Formula	Symmetry	Case	Functional	Result
thortveitite (Sc2Si2O7)	C2/m	(110) surface	r2SCAN	IP 7.48 eV
Mg6PdTe35O78	P1, #1	-	r2SCAN	net magnetic moment μ 0.00 μB/atom